Calculated properties

Calculations on an In atom (bonded to 6 O; to 5 O without the defect; 3.69 Å from the defect) at interstitial H (charge -1; as a hydroxyl; nearest metals Ga at 2.5 Å, In at 2.6 Å, In at 2.8 Å, In at 2.8 Å and In at 3.1 Å) in low-density amorphous InGaZnO4 (5.24 g/cm³) with HSE06 on r2SCAN geometries (remark: such values missed their lab check, which had only other elements; a learned potential made the glass; metals trap two of the electrons, and in HSE06 such forms are almost never as stable as charge +1) yield a ¹¹⁵In C_Q of -209 MHz.